{"compound": "Ti₄Pt₇Ge₆ (titanium platinum germanide)", "space_group": "Im3̄m, #229", "system": "P = 2.5 GPa", "method": "r2SCAN", "net magnetic moment μ [μ_B/atom]": 0.36}
{"compound": "LiMnN", "space_group": "Pmn21", "method": "HSE06", "net magnetic moment μ [μ_B/atom]": 0.33}
{"compound": "Gd₂MoO₂ (gadolinium molybdenum oxide)", "space_group": "I4/mmm, #139", "system": "uniaxially strained by +2% along [001]", "method": "r2SCAN", "net magnetic moment μ [μ_B/atom]": 3.61}
{"compound": "KTiTe₂ (potassium titanium telluride)", "space_group": "R3m, #160", "system": "constrained to the KZrTe₂ lattice", "method": "TM", "net magnetic moment μ [μ_B/atom]": 0.25}
{"compound": "SrCo₂NiF₈ (strontium cobalt nickel fluoride)", "space_group": "P2/m, #10", "method": "HSE06", "remark": "not the ground state", "net magnetic moment μ [μ_B/atom]": 0.67}
{"compound": "MgCuZn₄O₆ (magnesium copper zinc oxide)", "space_group": "P3, #143", "method": "HSE06", "net magnetic moment μ [μ_B/atom]": 0.08}
{"compound": "HfVO₄ (hafnium vanadium oxide)", "space_group": "C2/m, #12", "system": "(001) in-plane biaxial strain of +0.8%", "method": "r2SCAN", "net magnetic moment μ [μ_B/atom]": 0.17}
{"compound": "intermetallic CaV₂In₄", "space_group": "I4/mmm, #139", "system": "constrained to the CaTi₂In₄ lattice", "method": "r2SCAN", "net magnetic moment μ [μ_B/atom]": 0.67}
{"compound": "Sr₂HfMoO₆ (strontium hafnium molybdenum oxide)", "space_group": "Fm3̄m, #225", "system": "constrained to the Ba₂HfMoO₆ lattice", "method": "rMS-RPBEl", "remark": "doubtful: the cells may be in different spin or electronic states, so their differences needn't come from the stated change", "net magnetic moment μ [μ_B/atom]": 0.20}
{"compound": "intermetallic Co₇Pt", "space_group": "Fm3̄m, #225", "system": "(001) in-plane biaxial strain of +1%", "method": "PBEsol", "net magnetic moment μ [μ_B/atom]": 1.49}
{"compound": "intermetallic Ru₅Co₃", "space_group": "Im3̄m, #229", "method": "PBEsol+SOC", "remark": "doubtful", "net magnetic moment μ [μ_B/atom]": 0.80}
{"compound": "K₂RuF₆ (potassium ruthenium fluoride)", "space_group": "P3̄m1, #164", "method": "HSE12s", "net magnetic moment μ [μ_B/atom]": 0.22}
{"compound": "intermetallic MoCo₃", "space_group": "P6̄m2, #187", "method": "PBEsol", "net magnetic moment μ [μ_B/atom]": 0.95}
{"compound": "NiCo₆Ge (nickel cobalt germanide)", "space_group": "P6̄m2, #187", "method": "PBEsol+SOC", "net magnetic moment μ [μ_B/atom]": 1.14}
{"compound": "ReTe2Cl12", "space_group": "P-1", "system": "+1.2% uniaxial strain along [001]", "method": "B1WC", "net magnetic moment μ [μ_B/atom]": 0.20}
{"compound": "intermetallic CrSn₁₂", "space_group": "Im3̄, #204", "method": "LDA", "net magnetic moment μ [μ_B/atom]": 0.25}
{"compound": "TiCo7", "space_group": "P-6m2", "system": "+1.5% biaxial strain in the (0001) plane", "method": "LDA", "net magnetic moment μ [μ_B/atom]": 0.95}
{"compound": "TiAlO₃ (titanium aluminum oxide)", "space_group": "Pnma, #62", "system": "uniaxially strained by -3% along [010]", "method": "PBEsol", "net magnetic moment μ [μ_B/atom]": 0.20}
{"compound": "cubic double perovskite Sr₂NiWO₆", "method": "r2SCAN", "net magnetic moment μ [μ_B/atom]": 0.20}
{"compound": "Ag₂InNiF₈ (silver indium nickel fluoride)", "space_group": "P2/m, #10", "method": "LDA", "net magnetic moment μ [μ_B/atom]": 0.11}
{"compound": "Li2CrBr4", "space_group": "C2/m", "system": "+1.6% biaxial strain in the (010) plane", "method": "HSE06", "net magnetic moment μ [μ_B/atom]": 0.00}
{"compound": "intermetallic TaCo₂", "space_group": "Fd3̄m, #227", "system": "(001) in-plane biaxial strain of -1.5%", "method": "HISS", "net magnetic moment μ [μ_B/atom]": 0.94}
{"compound": "CrF5", "space_group": "C2/m", "system": "on the lattice of MoF5", "method": "rev-vdW-DF2", "net magnetic moment μ [μ_B/atom]": 0.17}
{"compound": "L10 FeNi", "space_group": "P4/mmm", "method": "LDA", "net magnetic moment μ [μ_B/atom]": 1.55, "experiment": "Fe0.5Ni0.5 (alloy, Fm-3m): saturation moment per atom 1.56 μB (single crystal, 300 K, disordered, volume magnetization)"}
{"compound": "CrFe2Si3", "space_group": "Cmmm", "method": "vdW-DF2", "net magnetic moment μ [μ_B/atom]": 0.77}
{"compound": "intermetallic LaCoBi₂", "space_group": "P4/nmm, #129", "method": "PBEsol", "net magnetic moment μ [μ_B/atom]": 0.24}
{"compound": "Ag₂MnSnS₄ (silver manganese tin sulfide)", "space_group": "I4̄, #82", "method": "r2SCANh", "net magnetic moment μ [μ_B/atom]": 0.00}
{"compound": "V₅Te₄ (vanadium telluride)", "space_group": "I4/m, #87", "system": "strained +2.25% in shear between [001] and [110]", "method": "optB88-vdW", "net magnetic moment μ [μ_B/atom]": 0.06}
{"compound": "Pb₂Cu₂Cr₂TeS₅", "space_group": "Pm, #6", "method": "PBEsol", "net magnetic moment μ [μ_B/atom]": 0.50}
{"compound": "CrAg₅P (chromium silver phosphide)", "space_group": "P4/mmm, #123", "system": "constrained to the CrPd₅P lattice", "method": "OFR2", "net magnetic moment μ [μ_B/atom]": 0.62}
{"compound": "Fe2CoNiB4", "space_group": "Amm2", "system": "+1% biaxial strain in the (010) plane", "method": "MGGAC", "net magnetic moment μ [μ_B/atom]": 0.45}
{"compound": "Ni₂Mo₃O₈ (nickel molybdenum oxide)", "space_group": "P6₃mc, #186", "system": "+2% strain along [0001], no Poisson relaxation", "method": "r2SCAN", "remark": "doubtful: a label or description may not fit the structure that was computed", "net magnetic moment μ [μ_B/atom]": 0.31}